hybrid DFT (HSE06) run on tetragonal Tl2CdGeTe4 (I-42m, tetragonal) finished: calculated direct band gap = 1.01 eV, theoretical density = 6.96 g/cm³
r²SCAN+U run on BeFe2(SO4)F4 (Amm2) finished: calculated direct band gap = 3.44 eV
hybrid DFT (HSE06) run on rhombohedral Pb2LuNbO6 (R3, rhombohedral) finished: calculated direct band gap = 4.10 eV, theoretical density = 8.94 g/cm³, signed distance to the hull of all other phases (positive above) = 45 meV per atom
hybrid DFT (HSE06) run on monoclinic BaAgS2 (C2/m, monoclinic) finished: calculated direct band gap = 2.58 eV, theoretical density = 4.94 g/cm³, signed distance to the hull of all other phases (positive above) = 88 meV per atom
r²SCAN+rVV10 run on AgCrP2Se6 (C2) finished: calculated direct band gap = 0.96 eV
hybrid DFT (HSE06) run on trigonal La2Mg3N4 (P-3m1, trigonal) finished: calculated direct band gap = 2.10 eV
r²SCAN+U run on monoclinic Fe9Cr3O16 (C2/m, monoclinic) finished: calculated direct band gap = 1.13 eV
hybrid DFT (HSE06) run on cubic Cs2SrMgH6 (Fm-3m, cubic) finished: calculated direct band gap = 4.40 eV
hybrid DFT (HSE06) run on orthorhombic BaSrThO4 (Pmc2_1, orthorhombic) finished: calculated direct band gap = 4.82 eV
hybrid DFT (HSE06) run on rhombohedral ordered SrTe0.5S0.5 (R-3m, rhombohedral) finished: calculated direct band gap = 3.05 eV
DFT (r2SCAN) run on triclinic FeMo2O4(SO4)2 (P-1, triclinic) finished: calculated direct band gap = 0.19 eV
hybrid DFT (HSE06) run on tetragonal NaLi2PS4 (P-42m, tetragonal) finished: calculated direct band gap = 4.40 eV, theoretical density = 1.33 g/cm³, signed distance to the hull of all other phases (positive above) = 6 meV per atom
hybrid DFT (HSE06) run on tetragonal KMgP (P4/nmm, tetragonal) finished: calculated direct band gap = 2.54 eV, theoretical density = 2.09 g/cm³, signed distance to the hull of all other phases (positive above) = -164 meV per atom
hybrid DFT (HSE06) run on tetragonal CeCuNSe (P4/nmm, tetragonal) finished: calculated direct band gap = 1.28 eV
hybrid DFT (HSE06) run on rhombohedral Lu3InO6 (R3, rhombohedral) finished: calculated direct band gap = 5.00 eV, theoretical density = 9.06 g/cm³, signed distance to the hull of all other phases (positive above) = 38 meV per atom
hybrid DFT (HSE06) run on Rb2KScF6 (P21/c) finished: calculated direct band gap = 8.76 eV, theoretical density = 3.27 g/cm³, signed distance to the hull of all other phases (positive above) = -11 meV per atom
hybrid DFT (HSE06) run on rhombohedral Mn6As2Se3 (R3m, rhombohedral) finished: calculated direct band gap = 1.90 eV
hybrid DFT (HSE06) run on orthorhombic Y2SeS2 (Immm, orthorhombic) finished: calculated direct band gap = 3.15 eV
hybrid DFT (HSE06) run on Ga(OH)F2 (C2/c) finished: calculated direct band gap = 5.93 eV
hybrid DFT (HSE06) run on orthorhombic BaSrSbCl (Pnma, orthorhombic) finished: calculated direct band gap = 1.12 eV
hybrid DFT (HSE06) run on Nb3SeCl7 (P3m1) finished: calculated direct band gap = 1.66 eV
hybrid DFT (HSE06) run on monoclinic Zn2Al2TaN5 (Cc, monoclinic) finished: calculated direct band gap = 4.35 eV
DFT (r2SCAN) run on cubic K2LiScH6 (Fm-3m, cubic) finished: calculated direct band gap = 3.49 eV
DFT (PBE) run on monoclinic Ga4Si7Se4 (C2, monoclinic) finished: calculated direct band gap = 1.13 eV